First-principles data

crystal	space group	system	functional	average DOS within approximately ±0.2 eV of the Fermi level [states/eV per atom]
PtSi	-	(100)-oriented film, thickness ≈ 8 Å, Al substituted for the outermost Si	rev-vdW-DF2	0.485
Cr3Mn4	I4/mmm	(101) surface, 8.2 Å film	v2-sregTM	1.264